Calculated properties

pristine W(110) compared with an amorphous Si$_3$N$_4$ surface carrying 4.3 NH$_2$ and 4.3 NH groups per nm², initial uptake of Mo(CO)6 after the inhibitor CF3COOH (100 Pa; a full layer wherever it stays), p$_{precursor}$ = 10 Pa / transition-state theory on r²SCAN+rVV10 (no better than guessing on published processes) (remark: this method missed its lab check on sticking probabilities; first steps on ideal surfaces, not a film's selectivity; one patch of a glass that a learned potential made; the limits are for a further step that takes 1 s or no time; the slab has a lower form; this approach missed its lab check on selectivity; uptake on Si3N4 may be too high; uptake on W(110) is rough) / lower estimate of log10 of the relative uptake rate, W(110) vs. Si$_3$N$_4$, at T = 150 °C 5.4 / lower estimate of log10 of the relative uptake rate, W(110) vs. Si$_3$N$_4$, at T = 250 °C 1.6 / lower estimate of log10 of the relative uptake rate, W(110) vs. Si$_3$N$_4$, at T = 350 °C 1.7 / orders of magnitude by which uptake on W(110) is faster than on Si$_3$N$_4$ at 150 °C, upper limit 14.6 / orders of magnitude by which uptake on W(110) is faster than on Si$_3$N$_4$ at 250 °C, upper limit 12.6 / orders of magnitude by which uptake on W(110) is faster than on Si$_3$N$_4$ at 350 °C, upper limit 11.0